First-principles data

Formula, Space group, System, Functional, Remark, Result
SrCu2GeSe4, "Ama2, #40", Sr_Cu, HSE06, further charges may be stable, transition level above valence band (+1/-1) 1.65 eV; transition level below conduction band (+1/-1) 0.05 eV
SrVO2(SeO3)F, "Pbca, #61", Li_Sr, r²SCAN with HSE06 band edges, further charges may be stable, transition level above valence band (+1/-1) 1.24 eV; transition level below conduction band (+1/-1) 3.24 eV
BaAgSb, P63/mmc, Te on Sb's site, r²SCAN+rVV10 with HSE06 band edges, -, transition level above valence band (+1/0) 0.49 eV; transition level below conduction band (+1/0) 0.01 eV
strontium trisulfide, "P-42_1m, #113", "N_S, at (0.18, 0.68, 0.47) on a 4e lattice site", r²SCAN with HSE06 band edges, -, transition level above valence band (+1/0) 0.70 eV; transition level below conduction band (+1/0) 1.89 eV; transition level above valence band (0/-1) 1.63 eV; transition level below conduction band (0/-1) 0.96 eV
Cd4TeSe2S, "I-42m, #121", V_Te, HSE06, further charges may be stable, transition level above valence band (+2/0) 1.23 eV; transition level below conduction band (+2/0) 0.32 eV
AgIn(SO4)2, "C2/m, #12", Ag_i, r²SCAN with HSE06 band edges, -, transition level above valence band (+1/-1) 3.03 eV; transition level below conduction band (+1/-1) 1.28 eV
cesium nitrite, "P3_121, #152", Ba_Cs, r²SCAN with HSE06 band edges, further charges may be stable, transition level above valence band (+1/0) 2.18 eV; transition level below conduction band (+1/0) 2.11 eV
rutile GeO2, P42/mnm, F on O's site next to N on O's site, PBE0, F_O–N_O(+6) may not be converged; F_O–N_O(+4) may not be converged; the host may rearrange around F_O–N_O(+6), transition level above valence band (+6/+4) 0.43 eV